DFT results

DFT-LDA gives rhombohedral ReB<sub>2</sub> (R-3m) (-1.6% biaxial strain in the (10-10) plane) a density of electronic states g(E) within roughly 0.2 eV on either side of the Fermi level of 0.274 states/eV per atom.

HSE predicts that hexagonal CuPd<sub>3</sub> (P6<sub>3</sub>/mmc) has a density of electronic states g(E) within roughly 0.2 eV on either side of the Fermi level of 0.678 states/eV per atom.

r²SCAN predicts that tetragonal Pb<sub>2</sub>Rh (I4/mcm) has a density of electronic states g(E) within roughly 0.2 eV on either side of the Fermi level of 0.502 states/eV per atom.

BLYP predicts that rhombohedral Al<sub>4</sub>CoRu<sub>2</sub> (R-3m) (-1% uniaxial strain along [11-20]) has a density of electronic states g(E) within roughly 0.2 eV on either side of the Fermi level of 0.499 states/eV per atom.

HSE12s+SOC predicts that hexagonal Ga<sub>3</sub>NiSc<sub>3</sub>Ge<sub>2</sub> (P-62m) has a density of electronic states g(E) within roughly 0.2 eV on either side of the Fermi level of 0.384 states/eV per atom.

r²SCAN+SOC predicts that tetragonal Pd<sub>2</sub>LaMgLi (I-4m2) (-0.8% uniaxial strain along [100]) has a density of electronic states g(E) within roughly 0.2 eV on either side of the Fermi level of 0.461 states/eV per atom, an E<sub>strained</sub> − E<sub>unstrained</sub> of 0.272 meV atom⁻¹ and a σ<sub>uniaxial</sub> (tensile > 0) of -0.494 GPa.

GGA-PBEsol gives V2CuC (R-3m) a density of electronic states g(E) within roughly 0.2 eV on either side of the Fermi level of 0.746 states/eV per atom, a mean magnitude of the group velocity on the Fermi surface of 2.836 10⁵ m/s, a Voigt–Reuss–Hill shear modulus of 96.90 GPa, a Young's modulus (Voigt–Reuss–Hill average) of 248.5 GPa, an elastic stiffness coefficient c<sub>11</sub> of 366.3 GPa and an elastic stiffness coefficient c<sub>12</sub> of 98.61 GPa.

HSE06+D3(BJ) gives monoclinic HgSbP (Cm) a density of electronic states g(E) within roughly 0.2 eV on either side of the Fermi level of 0.046 states/eV per atom.

GGA-PBEsol predicts that tetragonal GaPt<sub>2</sub>Al (I4/mmm) has a density of electronic states g(E) within roughly 0.2 eV on either side of the Fermi level of 0.383 states/eV per atom, a mean magnitude of the group velocity on the Fermi surface of 8.751 10⁵ m/s, a direction-averaged Drude plasma frequency of 7.787 eV and an orientationally averaged ρλ figure of merit of 7.786 10⁻¹⁶ Ω m².

WC gives tetragonal Zn<sub>2</sub>AgMgSe<sub>4</sub> (I-42m) (remark: doubtful: the average over energy may be far from the value at the Fermi level itself, and can even change the other way) a density of electronic states g(E) within roughly 0.2 eV on either side of the Fermi level of 0.569 states/eV per atom.

HSE gives YHfP2 (R-3m) a density of electronic states g(E) within roughly 0.2 eV on either side of the Fermi level of 0.300 states/eV per atom and a mean magnitude of the group velocity on the Fermi surface of 7.922 10⁵ m/s.

optB88-vdW gives Sc2Ag3 (I4/mmm) (at 2.5 GPa) a density of electronic states g(E) within roughly 0.2 eV on either side of the Fermi level of 0.716 states/eV per atom.

HSE06+D3(BJ) gives PtTe (R-3m) a density of electronic states g(E) within roughly 0.2 eV on either side of the Fermi level of 0.369 states/eV per atom and a mean magnitude of the group velocity on the Fermi surface of 10.14 10⁵ m/s.

r²SCAN+rVV10 predicts that hexagonal InV<sub>2</sub>N (P6<sub>3</sub>/mmc) has a density of electronic states g(E) within roughly 0.2 eV on either side of the Fermi level of 0.731 states/eV per atom.

HSE gives trigonal TaHfSe<sub>2</sub>Te<sub>2</sub> (P-3m1) a density of electronic states g(E) within roughly 0.2 eV on either side of the Fermi level of 0.386 states/eV per atom.

GGA-PBEsol gives TaNb2Ru2N5 (P3m1) a density of electronic states g(E) within roughly 0.2 eV on either side of the Fermi level of 0.817 states/eV per atom.